First-principles data

[B2GP-PLYP-D3(BJ)//ωB97X-D3(BJ)] electron-induced dipolar dissociation of gaseous CuHCl into H⁻ and CuCl⁺ (remark: not checked against measurements): thermochemical threshold energy at 0 K = 10.45 eV
[PBE0-D3(BJ)//ωB97X-D3(BJ)] gas-phase dissociative electron attachment e⁻ + MgCl(NHMe) → Mg(NHMe)⁻ + Cl (remark: not checked against measurements): thermochemical threshold energy at 0 K = 3.67 eV
[ωB97M-V//ωB97X-D3(BJ)] the gas-phase dissociative ionization e⁻ + NbCl2 → NbCl⁺ + Cl + 2 e⁻ (remark: not checked against measurements): thermochemical threshold energy at 0 K = 12.17 eV
[B2GP-PLYP-D3(BJ)//ωB97X-D3(BJ)] process GeOBr₂(g) + e⁻ → GeBr₂(g) + O⁺(g) + 2e⁻ (remark: not checked against measurements): thermochemical threshold energy at 0 K = 17.08 eV
[PBE0-D3(BJ)//ωB97X-D3(BJ)] gas-phase CHCl⁺ formation via e⁻ + C₂HCl₃ → CCl₂ + CHCl⁺ + 2e⁻, parent molecule: trichloroethylene: thermochemical threshold energy at 0 K = 15.00 eV
[B2GP-PLYP-D3(BJ)//ωB97X-D3(BJ)] the gas-phase dissociative ionization e⁻ + PMe2(iPr) → PMe2 + iPr⁺ + 2 e⁻ (remark: not checked against measurements): thermochemical threshold energy at 0 K = 10.16 eV
[PBE0-D3(BJ)//ωB97X-D3(BJ)] the gas-phase dissociative ionization e⁻ + GeH3(vinyl) → GeH2(vinyl) + H⁺ + 2 e⁻ (remark: not checked against measurements): thermochemical threshold energy at 0 K = 17.00 eV
[r2SCAN-D4//ωB97X-D3(BJ)] F-loss channel forming AlBr⁻ in DEA to gaseous AlFBr (remark: not checked against measurements): thermochemical threshold energy at 0 K = 4.48 eV
[B2GP-PLYP-D3(BJ)//ωB97X-D3(BJ)] the gas-phase ion-pair formation e⁻ + B(tBu)Cl2 → B(tBu)Cl⁺ + Cl⁻ + e⁻ (remark: not checked against measurements): thermochemical threshold energy at 0 K = 7.98 eV
[B2GP-PLYP-D3(BJ)//ωB97X-D3(BJ)] GeCl₂⁻ formation by DEA to GeCl₂·THF with loss of THF in the gas phase, thf: tetrahydrofuran (remark: not checked against measurements): thermochemical threshold energy at 0 K = -0.56 eV
[r2SCAN-D4//ωB97X-D3(BJ)] the gas-phase dissociative ionization e⁻ + CuCp(NCMe) → CuCp + MeCN⁺ + 2 e⁻, NCMe: acetonitrile (remark: not checked against measurements): thermochemical threshold energy at 0 K = 13.59 eV
[ωB97M-V//ωB97X-D3(BJ)] the gas-phase dissociative ionization e⁻ + Hf(OH)2 → Hf(OH)⁺ + OH + 2 e⁻ (remark: not checked against measurements; spin-contaminated): thermochemical threshold energy at 0 K = 12.03 eV
[B2GP-PLYP-D3(BJ)//ωB97X-D3(BJ)] dissociative electron attachment to gas-phase RuFCl₂ yielding F⁻ and RuCl₂ (remark: not checked against measurements; an electronic state is unsure): thermochemical threshold energy at 0 K = -0.12 eV
[PBE0-D3(BJ)//ωB97X-D3(BJ)] gas-phase dissociative ionization e⁻ + SeMe(vinyl) → SeMe + C2H3⁺ + 2 e⁻ (remark: not checked against measurements): thermochemical threshold energy at 0 K = 11.81 eV
[ωB97M-V//ωB97X-D3(BJ)] gas-phase dissociative ionization e⁻ + Sn(OMe)4 → Sn(OMe)3 + OCH3⁺ (rearranged) + 2 e⁻ (remark: not checked against measurements): thermochemical threshold energy at 0 K = 10.22 eV
[CCSD(T)//ωB97X-D3(BJ)] process IrH(PF₃)(g) + e⁻ → Ir(PF₃)(g) + H⁺(g) + 2e⁻ (remark: not checked against measurements; includes a large, rough spin-orbit shift): thermochemical threshold energy at 0 K = 16.43 eV
[CCSD(T)//ωB97X-D3(BJ)] the gas-phase dissociative electron attachment e⁻ + SOCl2 → SOCl⁻ + Cl (remark: not checked against measurements; a ground state's spin is unsure): thermochemical threshold energy at 0 K = 0.28 eV
[ωB97M-V//ωB97X-D3(BJ)] gas-phase dissociative ionization e⁻ + TeMe(CF3) → TeMe⁺ + CF3 + 2 e⁻ (remark: not checked against measurements): thermochemical threshold energy at 0 K = 10.64 eV
[ωB97M-V//ωB97X-D3(BJ)] electron-induced dipolar dissociation of gaseous C₂H₅F into F⁻ and C₂H₅⁺, parent molecule: fluoroethane (remark: not checked against measurements): thermochemical threshold energy at 0 K = 9.49 eV
[ωB97M-V//ωB97X-D3(BJ)] F-loss channel forming LaCl₂⁻ in DEA to gaseous LaFCl₂ (remark: not checked against measurements): thermochemical threshold energy at 0 K = 5.60 eV
[r2SCAN-D4//ωB97X-D3(BJ)] O-loss channel forming MoOF₂⁻ in DEA to gaseous MoO₂F₂ (remark: not checked against measurements): thermochemical threshold energy at 0 K = 5.16 eV
[CCSD(T)//ωB97X-D3(BJ)] the gas-phase dissociative ionization e⁻ + GeCl(OH)3 → Ge(OH)3⁺ + Cl + 2 e⁻ (remark: not checked against measurements): thermochemical threshold energy at 0 K = 11.80 eV
[r2SCAN-D4//ωB97X-D3(BJ)] gas-phase dissociative electron attachment e⁻ + HfCl2(OtBu) → HfCl(OtBu) + Cl⁻ (remark: not checked against measurements; the spin-orbit correction may lower a closed shell slightly too much): thermochemical threshold energy at 0 K = 1.87 eV
[B2GP-PLYP-D3(BJ)//ωB97X-D3(BJ)] gas-phase dissociative electron attachment e⁻ + InMe2(Me-amd) → InMe(Me-amd)⁻ + CH3, Me-amd: N,N'-dimethylacetamidinato (remark: not checked against measurements): thermochemical threshold energy at 0 K = 1.52 eV